{"formula": "second intermediate in the aqueous cleavage of the Ge-O bond of Ge(OH)F2-OSiH3 (a cluster model of SiGe's oxide) by HCl", "case": "3 further explicit waters, etchant at 1 mol/L, its parts already together, associative path; at this point: adduct", "xc": "B3LYP-D4/C-PCM", "internuclear distance of the scissile Ge–O bond to the leaving group [Å]": 1.813, "d(Ge–Cl) of the new bond [Å]": 2.261, "∠(new bond, bond to LG) [degrees]": 97}
{"formula": "the second intermediate in the aqueous cleavage of the Ge-O bond of Ge(OH)3-OGe(OH)3 (a cluster model of GeO2) by water", "case": "4 further explicit waters, in pure water, associative path; at this point: adduct", "xc": "B3LYP-D4/C-PCM", "internuclear distance of the scissile Ge–O bond to the leaving group [Å]": 1.956}
{"formula": "first transition state in the aqueous cleavage of the Ge-O bond of Ge(OH)3-OSiH3 (a cluster model of SiGe's oxide) by water", "case": "6 further explicit waters, in pure water, associative path; at this point: Ge-O forms", "xc": "B3LYP-D4/C-PCM", "internuclear distance of the scissile Ge–O bond to the leaving group [Å]": 1.791, "imaginary frequency magnitude [1/cm]": 53, "length of the forming Ge–O bond [Å]": 2.470, "angle θ between the incipient bond and the bond to the leaving group (LG) [degrees]": 177}
{"formula": "first intermediate in the aqueous cleavage of the Ge-O bond of GeF3-OSi(OH)3 (a cluster model of a silicate of Ge) by HCl", "case": "3 further explicit waters, etchant at 1 mol/L, its parts already together, associative path; at this point: adduct", "xc": "B3LYP-D4/C-PCM", "internuclear distance of the scissile Ge–O bond to the leaving group [Å]": 1.774, "d(Ge–Cl) of the new bond [Å]": 2.175, "∠(new bond, bond to LG) [degrees]": 120}